DFT results

LAK on r²SCAN geometries gives an In atom (with a share of the trapped electrons; neighbours O at 2.13, 2.19 and 2.36 Å; nearest metal Zn at 2.66 Å; 3.1 Å from the defect) at interstitial H (charge -1; as a hydroxyl; nearest metals Zn at 2.3 Å, Zn at 2.6 Å, In at 2.7 Å, In at 2.7 Å and In at 3.0 Å) in amorphous In-Zn oxide (In:Zn = 5:1) (remark: such values missed their lab check, which had only other elements; a learned potential made the glass; it may ionize in a larger cell; metals trap two of the electrons, and in HSE06 such forms are almost never as stable as charge +1; includes a lasting rearrangement of the glass) a QCC C_Q for In-115 of -364 MHz and a quadrupolar asymmetry parameter ηQ of 0.74.
DFT (r2SCAN) gives an In atom (bonded to 6 O; 2.60 Å from the defect) at interstitial H (charge +1; as a hydroxyl; nearest metals In at 2.4 Å, In at 2.6 Å, Ga at 3.0 Å, In at 3.1 Å and In at 3.3 Å) in amorphous In-Ga-Zn oxide (In:Ga:Zn = 3:2:1) (remark: such values missed their lab check, which had only other elements; a learned potential made the glass) a QCC C_Q for In-115 of -170 MHz and a quadrupolar asymmetry parameter ηQ of 0.43.
DFT (r2SCAN) gives an In atom (neighbours O at 2.07, 2.09, 2.11, 2.14 and 2.15 Å; nearest metal In at 2.96 Å; 2.2 Å from the defect) at an O vacancy (charge +2; the missing O was bonded to 4 In; nearest metals In at 2.2 Å, In at 2.5 Å, In at 2.5 Å, In at 2.6 Å and In at 3.1 Å) in amorphous indium gallium zinc oxide with an atomic ratio of In:Ga:Zn = 4:1:1 (remark: such values missed their lab check, which had only other elements; a learned potential made the glass) a QCC C_Q for In-115 of 177 MHz and a quadrupolar asymmetry parameter ηQ of 0.78.